Simulation summary

PBE0-D3(BJ)//ωB97X-D3(BJ) gives gas-phase loss of an Cl atom from SbCl3(thf), giving SbCl2(thf) (thf: tetrahydrofuran) (remark: not checked against measurements) a bond dissociation energy at 0 K of 3.42 eV.

r2SCAN-D4//ωB97X-D3(BJ) predicts that the loss of PF3 from Fe(CO)4(PF3) to give Fe(CO)4 in the gas phase (remark: not checked against measurements; the double hybrid and the other functionals disagree; a ground state's spin is unsure) has a bond dissociation energy at 0 K of 1.77 eV.

CCSD(T)//ωB97X-D3(BJ) predicts that the gas-phase dissociation TiCpF2 → TiF2 + Cp (remark: not checked against measurements) has a bond dissociation energy at 0 K of 4.38 eV.

CCSD(T)//ωB97X-D3(BJ) gives the gas-phase dissociation LaCl3(OMe2) → LaCl3 + Me2O (remark: not checked against measurements) a bond dissociation energy at 0 K of 1.25 eV.